Relaxed structures from a DFT study of the gas-phase abstraction Rh(EtCp)(cod) + H → Rh(cyclo[C(CHCH3)CHCHCHCH])(cod) + H2; cod: 1,5-cyclooctadiene

They can include metastable forms and fragments. Learned potentials proposed many of the starting structures.

The reactants' complex (15 C, 22 H and 1 Rh atoms, doublet), relaxed in ωB97X-D3(BJ):
38
pbc="F F F"
Rh 0.002 -0.088 0.417
C 3.114 -2.172 0.759
H 3.674 -3.121 0.733
H 2.544 -2.075 -0.178
H 3.85 -1.353 0.794
C 2.168 -2.126 1.958
H 2.746 -2.248 2.892
H 1.47 -2.977 1.915
C 1.364 -0.857 2.059
C 1.812 0.463 1.815
H 2.792 0.747 1.431
C 0.724 1.36 2.082
H 0.758 2.446 1.986
C -0.363 0.607 2.601
H -1.321 1.007 2.93
C -0.006 -0.768 2.527
H -0.606 -1.61 2.87
C 0.306 1.335 -1.196
H 1.235 1.835 -0.906
C 0.447 0.037 -1.708
H 1.467 -0.345 -1.814
C -0.551 -0.654 -2.618
H -0.355 -1.736 -2.566
H -0.349 -0.355 -3.663
C -2.046 -0.397 -2.322
H -2.63 -1.203 -2.792
H -2.372 0.53 -2.815
C -2.419 -0.33 -0.859
H -2.759 -1.258 -0.391
C -2.439 0.789 -0.103
H -2.834 0.693 0.914
C -2.044 2.187 -0.522
H -1.785 2.74 0.394
H -2.918 2.71 -0.954
C -0.855 2.278 -1.497
H -1.194 2.124 -2.532
H -0.475 3.311 -1.467
H -0.152 -1.523 -0.174
